{"compound": "CoH₆Lu", "space_group": "#166", "method": "r2SCAN meta-GGA", "density [g/cm³]": 7.145, "mean distance to the nearest neighbour [Å]": 1.600, "lattice constant a [Å]": 4.200, "lattice constant c [Å]": 10.95, "mean distance from the Lu site to its 12 nearest neighbours [Å]": 2.322}
{"compound": "AuZn", "space_group": "#166", "system": "2 + 2 superlattice", "method": "r2SCAN meta-GGA", "density [g/cm³]": 13.54, "mean distance to the nearest neighbour [Å]": 2.664, "lattice constant a [Å]": 2.923, "lattice constant c [Å]": 26.09, "mean distance from Au to its 12 nearest neighbours [Å]": 2.883, "mean distance from Zn to its 12 nearest neighbours [Å]": 2.794}
{"compound": "Heusler AlNbRu₂", "system": "+0.5% biaxial strain in the (001) plane", "method": "r2SCAN meta-GGA", "density [g/cm³]": 9.116, "mean distance to the nearest neighbour [Å]": 2.671, "shortest distance from Ru to its first shell of neighbours [Å]": 2.671, "longest distance from Ru to its first shell of neighbours [Å]": 2.671, "strain normal to the (001) plane [%]": -0.336}
{"compound": "Hg4Te3Se", "space_group": "Pm", "method": "r2SCAN+D3(BJ)", "density [g/cm³]": 8.228, "mean distance to the nearest neighbour [Å]": 2.696, "lattice constant a [Å]": 6.319, "lattice constant b [Å]": 4.431, "lattice constant c [Å]": 9.112, "β of the conventional cell [°]": 90.44}
{"compound": "Ta3Si2", "space_group": "P4/mbm", "method": "r2SCAN meta-GGA", "density [g/cm³]": 12.74, "mean distance to the nearest neighbour [Å]": 2.528, "lattice constant a [Å]": 6.680, "lattice constant c [Å]": 3.501, "mean distance from Ta to its 4 nearest neighbours [Å]": 2.627}
{"compound": "CaMgK2I6", "space_group": "Pm", "method": "r2SCAN+rVV10", "density [g/cm³]": 3.848, "mean distance to the nearest neighbour [Å]": 3.061, "lattice constant a [Å]": 8.564, "lattice constant b [Å]": 4.443, "lattice constant c [Å]": 10.41, "β of the conventional cell [°]": 100.1}
{"compound": "GaO₄P", "space_group": "#82", "observed": "GaO4P (trigonal, P3121): density 3.567 g/cm³", "method": "DFT (PBEsol)", "density [g/cm³]": 3.025, "mean distance to the nearest neighbour [Å]": 1.589, "lattice constant a [Å]": 4.934, "lattice constant c [Å]": 7.428, "mean distance from the P site to its 4 nearest neighbours [Å]": 1.542}
{"compound": "LaPd₅Sn₂", "space_group": "#139", "method": "DFT (PBEsol)", "density [g/cm³]": 10.50, "mean distance to the nearest neighbour [Å]": 2.870, "lattice constant a [Å]": 6.916, "lattice constant c [Å]": 6.007, "mean distance from Pd to its 12 nearest neighbours [Å]": 2.990, "mean distance from La to its 12 nearest neighbours [Å]": 2.990}
{"compound": "HfNi", "space_group": "#129", "method": "r2SCAN meta-GGA", "density [g/cm³]": 12.27, "mean distance to the nearest neighbour [Å]": 2.624, "lattice constant a [Å]": 3.280, "lattice constant c [Å]": 5.965, "mean distance from the Ni site to its 14 nearest neighbours [Å]": 2.891}
{"compound": "CaYS2", "space_group": "P4/mmm", "method": "r2SCAN meta-GGA", "density [g/cm³]": 3.675, "mean distance to the nearest neighbour [Å]": 2.793, "lattice constant a [Å]": 3.953, "lattice constant c [Å]": 5.585, "mean distance from the Y site to its 6 nearest neighbours [Å]": 2.794}
{"compound": "Se₂Te₂TiW", "space_group": "#156", "method": "r2SCAN+rVV10", "density [g/cm³]": 7.437, "mean distance to the nearest neighbour [Å]": 2.615, "lattice constant a [Å]": 3.507, "lattice constant c [Å]": 13.51, "mean distance from the Ti site to its 6 nearest neighbours [Å]": 2.652}
{"compound": "Sr2SeTe", "space_group": "R-3m", "method": "DFT (PBEsol)", "density [g/cm³]": 4.835, "mean distance to the nearest neighbour [Å]": 3.169, "lattice constant a [Å]": 4.519, "lattice constant c [Å]": 22.24, "mean distance from the Sr site to its 6 nearest neighbours [Å]": 3.202}